monoclinic MgPb2SnTe2S2 [No. 10]
functional: GGA-PBEsol
remark: doubtful: the cell and its end members may not have kept one structure
energy of mixing from MgPb2SnTe4 and MgPb2SnS4 in the P2/m structure: 87.69 meV/atom